First-principles data

compound & symmetry & theory & remark & energy of mixing from CaBi2O4 and CaBi2S4 in the C2/m structure [meV/atom] \\
\hline
Bi$_{2}$CaSO$_{3}$ & #8 & LDA & doubtful: the cell and its end members may not have kept one structure & 56.59 \\
Bi$_{2}$CaS$_{3}$O & #8 & LDA & - & 51.69 \\